r2SCAN+rVV10 predicts that SbSe6Si2Tl (P-1) has a theoretical least direct gap of 2.14 eV.
HSE06 predicts that Al4O7Sr (C2/c) has a theoretical least direct gap of 5.54 eV. Experiment gives Al4O7Sr (C2/c) an optical gap of 5.11 eV (powder, doped with 15% Dy3+, combustion synthesis, UV absorption).